Calculated properties

* RuSn2 in I4/mcm, Sr incorporated on the Ru sublattice, 1/8 substitution: PBEsol electronic DOS in a window of about ±0.4 eV centered on the Fermi energy 0.523 states/eV per atom
* MgCd3Zn2S6, film, in (10-10) orientation,, approximately 12 Å in thickness, {11-20}-oriented in the parent hexagonal frame, selenium in place of the outermost sulfur: r2SCAN electron affinity (EA) 3.8 eV